According to DFT (PBEsol), a neutral vacancy on the Si sublattice (site 1 of 4) in Sn4Si4C5Ge3 (P1, triclinic) (32-atom supercell) has a N(E) within ~0.4 eV of E_F of 0.164 states/eV per atom. At the DFT (PBEsol) level, Sn2In3Pd2AgCu4 (Cm, monoclinic) shows a N(E) within ~0.4 eV of E_F of 0.372 states/eV per atom. According to vdW-DF-cx, Bi incorporated on the Se sublattice (site 3 of 7) in Mo3TiSe7Te (P1, triclinic) (1-in-14 replacement) has a N(E) within ~0.4 eV of E_F of 0.546 states/eV per atom. According to r2SCAN meta-GGA, Bi substituting for Sb in La5Ir2Sb (Fmmm) (1 in 4) has a N(E) within ~0.4 eV of E_F of 0.869 states/eV per atom. At the rev-vdW-DF2 level, a neutral H interstitial defect in Y8Si3Te3Se (R-3m, rhombohedral) (30-atom supercell) shows a N(E) within ~0.4 eV of E_F of 0.384 states/eV per atom. According to HISS, GaCo3Hf3 (Cmcm, orthorhombic) has a N(E) within ~0.4 eV of E_F of 0.457 states/eV per atom. At the DFT (PBEsol) level, Ag2SrSi2 (Fmmm, orthorhombic) shows a N(E) within ~0.4 eV of E_F of 0.304 states/eV per atom. At the r²SCAN+D3(BJ) level, Sb incorporated on the Ta sublattice in 2Ha-TaSe2 (1-in-8 replacement) (remark: doubtful: the cells may differ in a second way, such as a distortion that only some of them made, so their differences needn't come from the stated change) shows a N(E) within ~0.4 eV of E_F of 0.513 states/eV per atom. At the r²SCAN-L level, Ba7Bi3O2 (I4/mmm) shows a N(E) within ~0.4 eV of E_F of 0.495 states/eV per atom. According to DFT-LDA, VHf2S3Se3 (P1, triclinic) has a N(E) within ~0.4 eV of E_F of 0.459 states/eV per atom, a spin polarization near E_F of 67.44 % and a largest local spin magnetic moment μ_spin of 1.097 μB. According to r²SCAN+D3(BJ)-ATM, IrLa4Se2S (P2/m, monoclinic) has a N(E) within ~0.4 eV of E_F of 0.648 states/eV per atom. At the r²SCAN+SOC level, Al substituting for Ga in Ca4GaP (P4/mmm) (25% Al) shows a N(E) within ~0.4 eV of E_F of 0.405 states/eV per atom. According to DFT (PBEsol), V4MgO10 (P-1, triclinic) has a N(E) within ~0.4 eV of E_F of 0.284 states/eV per atom, a spin polarization near E_F of 74.30 % and a largest local spin magnetic moment μ_spin of 0.688 μB. According to r2SCAN meta-GGA, IrCuO4 (I41md) has a N(E) within ~0.4 eV of E_F of 0.557 states/eV per atom. At the DFT (PBEsol) level, Mn incorporated on the Pt sublattice (site 1 of 4) in beta-Pt3Nb (8.33% Mn doping) shows a N(E) within ~0.4 eV of E_F of 0.561 states/eV per atom, a spin polarization near E_F of -14.79 %, a net spin magnetization integrated over the cell of 3.098 μB and a largest local spin magnetic moment μ_spin of 3.209 μB. According to HSE06 hybrid DFT, Pb incorporated on the Ta sublattice in TaSi2 (P3_212, trigonal) (1-in-9 replacement) has a N(E) within ~0.4 eV of E_F of 0.249 states/eV per atom.